First-principles data

gas-phase reaction Ru(thd)2 → Ru(thd) + thd, thd: 2,2,6,6-tetramethyl-3,5-heptanedionato by ωB97M(2)//PBE0-D3(BJ) (remark: not checked against measurements; a ground state's spin is unsure) => bond dissociation enthalpy (BDE) at 298 K 463.6 kJ/mol
gas-phase reaction WCl5(NMe2) → WCl4(NMe2) + Cl by CCSD(T)//PBE0-D3(BJ) => bond dissociation enthalpy (BDE) at 298 K 215.8 kJ/mol
the gas-phase reaction PH2(NHtBu) → PH2 + NHtBu by r²SCAN-D4//PBE0-D3(BJ) (remark: not checked against measurements) => bond dissociation enthalpy (BDE) at 298 K 274.1 kJ/mol
gas-phase reaction InCl2Br → InClBr + Cl by ωB97M-V//PBE0-D3(BJ) (remark: not checked against measurements) => bond dissociation enthalpy (BDE) at 298 K 360.3 kJ/mol, ΔrG (298 K, 1 bar) 319 kJ/mol, ΔrG (500 K, 1 bar) 290 kJ/mol, ΔrG (700 K, 1 bar) 261 kJ/mol